| Crystal | Space group | Method | Remark | Result |
|---|---|---|---|---|
| CdZn3O4 | Pmm2 | r2SCAN meta-GGA | - | hole mass (harmonic mean over directions) 0.386 m_e |
| Br1 In1 O4 Sb2 | P4/mmm, no. 123 | r2SCAN meta-GGA | - | hole mass (harmonic mean over directions) 0.768 m_e |
| Al3 As1 B1 P3 | P3m1, no. 156 | DFT (PBEsol) | - | hole mass (harmonic mean over directions) 0.334 m_e; shear modulus (Hill average) 46.35 GPa; Young's modulus (Hill average) 118.6 GPa; elastic constant C11 147.4 GPa; elastic constant C12 55.78 GPa |
| double perovskite Ba₂MgTeO₆ | - | rSCAN | doubtful | hole mass (harmonic mean over directions) 1.267 m_e |
| Pb2ZnSn3S6 | C2/m | DFT (PBEsol) | doubtful: the gap is so narrow that the bands may be inverted | hole mass (harmonic mean over directions) 0.337 m_e |
| bismuth rhodium bromide BiRhBr₆ | C2, no. 5 | rVV10 | doubtful | hole mass (harmonic mean over directions) 2.208 m_e |
| Ca2 Ge2 Hf1 O10 Zr1 | P1̄, no. 2 | r2SCAN meta-GGA | doubtful: two programs disagree under PBEsol | hole mass (harmonic mean over directions) 1.067 m_e |
| magnesium beryllium zinc oxide MgBeZn₂O₄ | I4̄2m, no. 121 | r²SCAN+rVV10 | - | hole mass (harmonic mean over directions) 0.923 m_e |
| Cd1 Ge2 Mg1 P4 | I4̄, no. 82 | DFT (PBEsol) | - | hole mass (harmonic mean over directions) 0.244 m_e; shear modulus (Hill average) 33.48 GPa; Young's modulus (Hill average) 86.80 GPa; elastic constant C11 106.3 GPa; elastic constant C12 54.44 GPa |
| Ba4 I5 P1 | C2/m, no. 12 | DFT (PBEsol) | doubtful | hole mass (harmonic mean over directions) 2.809 m_e |
| As2 H2 O6 Zr1 | P3̄m1, no. 164 | r²SCAN+D3(BJ) | - | hole mass (harmonic mean over directions) 1.976 m_e |
| calcium scandium oxide Ca₄Sc₆O₁₃ | I4̄3m, no. 217 | r2SCAN meta-GGA | doubtful | hole mass (harmonic mean over directions) 6.962 m_e |
| As1 Ba2 O6 Ta1 | Fm3̄m, no. 225 | WC | - | hole mass (harmonic mean over directions) 0.332 m_e |
| Ca4 F4 Se1 Te1 | Cmmm, no. 65 | mTASK | - | hole mass (harmonic mean over directions) 0.591 m_e |
| I1 Mg1 O6 Tl1 | P312, no. 149 | r2SCAN meta-GGA | doubtful | hole mass (harmonic mean over directions) 3.634 m_e |
| CsAuH3 | I4/mmm | optPBE-vdW | - | hole mass (harmonic mean over directions) 0.634 m_e; shear modulus (Hill average) 7.82 GPa; Young's modulus (Hill average) 19.70 GPa; elastic constant C11 24.58 GPa; elastic constant C12 7.22 GPa; elastic constant C13 8.78 GPa |
| F2 O2 Pd1 | P1̄, no. 2 | r²SCAN+rVV10 | doubtful | hole mass (harmonic mean over directions) 3.603 m_e |
| K1 Na1 S1 Se1 | P3m1, no. 156 | SCAN | - | hole mass (harmonic mean over directions) 1.258 m_e |
| S5 Sb2 | C2/c, no. 15 | r²SCAN+D3(BJ)-ATM | doubtful: the gap is so narrow that the bands may be inverted | hole mass (harmonic mean over directions) 0.810 m_e |
| cesium magnesium silver telluride CsMgAgTe₂ | Cmme, no. 67 | DFT (PBEsol) | - | hole mass (harmonic mean over directions) 0.687 m_e; shear modulus (Hill average) 7.62 GPa; Young's modulus (Hill average) 19.88 GPa; Poisson's ratio (Hill average) 0.304; longitudinal speed of sound in a polycrystal 2.331 km/s |
| thallium sodium silver selenide TlNaAg₂Se₂ | P3̄m1, no. 164 | LMBJ | doubtful | hole mass (harmonic mean over directions) 0.252 m_e |
| barium tungsten sulfide BaW₂S₆ | C2/m, no. 12 | DFT (PBEsol) | - | hole mass (harmonic mean over directions) 0.559 m_e; shear modulus (Hill average) 18.42 GPa; Young's modulus (Hill average) 49.06 GPa; Poisson's ratio (Hill average) 0.332; longitudinal speed of sound in a polycrystal 3.717 km/s |
| Ba3 Ga3 Ge2 O14 Sb1 | P321, no. 150 | SG4 | doubtful | hole mass (harmonic mean over directions) 4.989 m_e |
| CsAgPo | P4/nmm | r2SCAN meta-GGA | doubtful | hole mass (harmonic mean over directions) 0.483 m_e |